{"formula": "NiPd₂Sc", "sg": "P4/mmm, tetragonal", "case": "neutral Sc vacancy, 32-atom supercell, referenced to the pure elements", "xc": "SevenNet-l3i5 (machine-learned potential)", "defect formation enthalpy ΔHf [eV]": 3.70}
{"formula": "SnCu₈(110)", "sg": "I4/mmm, tetragonal", "case": "11.0 Å thin film", "xc": "MS-B86bl", "D(E) averaged from about 0.2 eV below to about 0.2 eV above EF [states/eV per atom]": 0.329}
{"formula": "Co₉NbTaTi", "sg": "P4mm, tetragonal", "xc": "PBEsol", "D(E) averaged from about 0.4 eV below to about 0.4 eV above EF [states/eV per atom]": 1.196}
{"formula": "δ-HfN", "xc": "LAK", "D(E) averaged from about 0.4 eV below to about 0.4 eV above EF [states/eV per atom]": 0.291}